Computed values

We ran HSE06+D3 on Bi1 Ga2 P1 in #122 and found that its ΔHf is -0.19 eV/atom.
When Cd12 Pd1 Te16 Zn3 in #121 is calculated with r²SCAN+rVV10, the ΔHf is -0.45 eV/atom.
When the neutral sulfur vacancy in La5 S2 Te5 in #12 (in the sulfur-rich limit) is calculated with r²SCAN+rVV10, the formation energy E_f is 5.10 eV.
We ran r²SCAN+rVV10 on Pt3 Sc2 Ti1 in #71 and found that its bulk modulus is 161 GPa.
When the (210) surface plane of Al1 B2 Ir5 Mg2 in #127 is calculated with r2SCAN meta-GGA, the E_surf is 2.28 J m⁻².
We ran HSE06+D3 on In(CH2N2)(CH3PO3N2)(CH5PO3N2)2(OH)·2H2O in #1 and found that its ΔHf is -0.85 eV/atom.
We ran the study of a defect (r²SCAN+rVV10, against HSE06's band edges) on aluminum-site nickel in Al2 Bi1 P1 in #122 and found that its E_form (mid-gap Fermi level, growth conditions favoring the defect) is 3.08 eV.
We ran r2SCAN meta-GGA on the (110) surface plane of Ge1 S4 Si1 in #23 and found that its E_surf is 0.03 J m⁻².
We ran r2SCAN meta-GGA on MoSb2O6 in P-1 and found that its bulk modulus is 48 GPa.
We ran RPBE on the (10-11) surface of Ca3Ag2Al7 in R-3m (remark: on (10−11), next to Al and Ca, at a higher saddle than the lowest, with the bond at 2.00 Å) and found that its ETS for N2 dissociation in RPBE is 0.742 eV.
When wurtzite CdTe in P63mc is calculated with the study of doping limits (r²SCAN, against HSE06's band edges), the depth of the n-type pinning level below the bottom of the conduction band is -0.39 eV, the lowest Fermi level attainable by p-type doping, referenced to the VBM is -0.37 eV and the min(n-type doping limit below CBM, p-type doping limit above VBM) is -0.39 eV.
We ran r2SCAN meta-GGA on hexagonal La2O3 in P-3m1 and found that its net spin moment is 0.00 Bohr magnetons per atom.
We ran r2SCAN meta-GGA on Cd3 O1 Ti3 in #227 and found that its density is 7.29 g/cc, its energy relative to competing phases is 187 meV atom⁻¹, its atomisation energy per atom is 3.56 eV/atom and its electronic DOS g(EF) is 0.68 per eV per atom.
We ran r2SCAN meta-GGA on Mo4 Ti1 in #87 and found that its mean atomic volume is 15.6 Å^3/atom.
We ran r²SCAN+rVV10 on Cl6 Cs2 S1 in #225 and found that its density is 3.27 g/cc, its energy relative to competing phases is -81 meV atom⁻¹ and its atomisation energy per atom is 2.70 eV/atom.
When rhombohedral La2Co7 is calculated with r2SCAN meta-GGA, the ΔHf is 0.06 eV/atom.
We ran r2SCAN meta-GGA on Cu15 In1 Zn4 in #123 and found that its density is 8.98 g/cc, its energy relative to competing phases is 15 meV atom⁻¹, its atomisation energy per atom is 3.39 eV/atom and its electronic DOS g(EF) is 0.27 per eV per atom.
When the (111) surface plane of Ni2 Si1 Zn3 in #227 is calculated with r2SCAN meta-GGA, the energy of adsorption of CO (r²SCAN meta-GGA) is -1.34 eV.
When the (100) surface plane of Al1 Ba1 Ga1 Te4 in #125 is calculated with r2SCAN meta-GGA (remark: on (100), next to Al, Ba and Te), the r²SCAN co-adsorption energy of adjacent H2 fragments is 1.01 eV.
When a neutral Mg vacancy in Mg3Ga2Se6 in C2 is calculated with r²SCAN+rVV10, the ΔM_tot per vacancy is 2 μ_B.
When Bi1 O3 Tm1 in #73 is calculated with the study of doping limits (r²SCAN, against HSE06's band edges), the lowest Fermi level attainable by p-type doping, referenced to the VBM is 0.55 eV and the depth of the n-type pinning level below the bottom of the conduction band is 1.64 eV.
When In2 O6 Sn1 Zn1 in #146 is calculated with QSGW with the vertex, the QP energy gap at the vertex-corrected QSGW level is 4.14 eV and the lowest direct QP bandgap (QSGW incl. vertex correction) is 4.17 eV.
When the (112) surface of BeGeSb2 in I-42d is calculated with r²SCAN+rVV10 (remark: may be polar), the E_surf is 0.88 J m⁻².
We ran r2SCAN meta-GGA on Ba2V2O7 in P-1 and found that its density is 4.50 g/cc, its energy relative to competing phases is -19 meV atom⁻¹ and its atomisation energy per atom is 6.08 eV/atom.